Simulation summary

rev-vdW-DF2 gives PbSi2C2Sn (space group P3m1) (+0.75% biaxial strain in the (0001) plane) a lattice constant a of 3.179 Å, a lattice constant c of 11.72 Å, a density of 6.575 g/cm³, a mean distance to the nearest neighbour of 2.129 Å, a shortest distance from Pb to its first shell of neighbours of 2.811 Å and a longest distance from Pb to its first shell of neighbours of 3.179 Å.
r²SCAN+D3(BJ) predicts that TaW3S8 (space group No. 25) has a lattice constant a of 3.210 Å, a lattice constant b of 12.27 Å, a lattice constant c of 5.566 Å, a density of 7.494 g/cm³, a mean distance to the nearest neighbour of 2.413 Å and a shortest distance from W to its first shell of neighbours of 2.407 Å.
DFT (LDA) predicts that Al3Nb3N8 (space group P-6) (at 15 GPa) has a lattice constant a of 7.909 Å, a lattice constant c of 3.182 Å, a density of 4.544 g/cm³ and a mean distance to the nearest neighbour of 1.818 Å.
DFT-PBEsol gives VTi2ZrN4 (space group No. 10) ((010) biaxial strain, ε = -1%) a lattice constant a of 5.158 Å, a lattice constant b of 3.050 Å, a lattice constant c of 5.211 Å, a density of 6.318 g/cm³, a mean distance to the nearest neighbour of 2.095 Å and a shortest distance from Ti to its first shell of neighbours of 2.059 Å.
DFT-PBE gives Ta3W2Ru5 (space group P2/m) (at 12 GPa) a lattice constant a of 6.870 Å, a lattice constant b of 2.956 Å, a lattice constant c of 7.448 Å, a density of 15.69 g/cm³, a mean distance to the nearest neighbour of 2.609 Å and a shortest distance from W to its first shell of neighbours of 2.609 Å.
DFT-PBEsol gives LaFe2 (space group No. 227) (magnetic ordering: ferromagnetic) a lattice constant a of 7.313 Å, a density of 8.513 g/cm³ and a mean distance to the nearest neighbour of 2.734 Å.
DFT-PBEsol gives GeBiInSe4 (space group No. 119) a lattice constant a of 5.680 Å, a lattice constant c of 10.99 Å, a density of 6.673 g/cm³ and a mean distance to the nearest neighbour of 2.785 Å.
DFT-PBEsol gives Li2CoGeO4 (space group No. 10) a lattice constant a of 5.075 Å, a lattice constant b of 2.858 Å, a lattice constant c of 5.189 Å, a density of 4.936 g/cm³, a mean distance to the nearest neighbour of 1.974 Å and a β of the conventional cell of 110.6 °.
In experiments on ThO2 (fluorite, Fm-3m), the density is 10.03 g/cm³ (pycnometry). DFT-r2SCAN predicts that ThO2 (space group Pnma) has a lattice constant a of 6.156 Å, a lattice constant b of 3.764 Å, a lattice constant c of 7.110 Å, a density of 10.64 g/cm³ and a mean distance to the nearest neighbour of 2.335 Å.
DFT-r2SCAN gives Co2PtNiGe8 (space group C2/m) a lattice constant a of 13.42 Å, a lattice constant b of 4.036 Å, a lattice constant c of 6.998 Å, a density of 8.464 g/cm³, a mean distance to the nearest neighbour of 2.430 Å and a β of the conventional cell of 99.60 °.
DFT-PBEsol predicts that a two-dimensional crystal of WMoSe4 (uniaxially strained by +2.25% along a shortest lattice vector) has a lattice constant a of 3.342 Å, a lattice constant b of 5.639 Å, a mean distance to the nearest neighbour of 2.513 Å, a height between the outermost atoms of 3.313 Å, a shortest distance from W to its first shell of neighbours of 2.511 Å and a longest distance from W to its first shell of neighbours of 2.532 Å.
PBE+D3(BJ) predicts that Bi5SbTe6 (space group No. 156) has a lattice constant a of 4.402 Å, a lattice constant c of 23.76 Å, a density of 8.048 g/cm³, a mean distance to the nearest neighbour of 3.086 Å, a shortest distance from Bi to its first shell of neighbours of 3.059 Å and a longest distance from Bi to its first shell of neighbours of 3.250 Å.
DFT-r2SCAN predicts that W2Si3C5 (space group No. 119) has a lattice constant a of 3.147 Å, a lattice constant c of 23.07 Å, a density of 7.443 g/cm³ and a mean distance to the nearest neighbour of 1.925 Å.
DFT-PBE gives HfTiCo3GeSi3 (space group No. 6) a lattice constant a of 5.958 Å, a lattice constant b of 3.899 Å, a lattice constant c of 5.998 Å, a density of 7.584 g/cm³, a mean distance to the nearest neighbour of 2.393 Å and a β of the conventional cell of 118.4 °.
DFT-PBE gives FeNiO2 (space group No. 156) ((0001) biaxial strain, ε = -1.2%) a lattice constant a of 2.973 Å, a lattice constant c of 14.89 Å, a density of 6.404 g/cm³, a mean distance to the nearest neighbour of 2.111 Å, a shortest distance from Fe to its first shell of neighbours of 2.113 Å and a longest distance from Fe to its first shell of neighbours of 2.133 Å.
DFT-PBE predicts that Ba2Ni3As2P2 (space group No. 72) has a lattice constant a of 9.689 Å, a lattice constant b of 12.41 Å and a lattice constant c of 6.028 Å.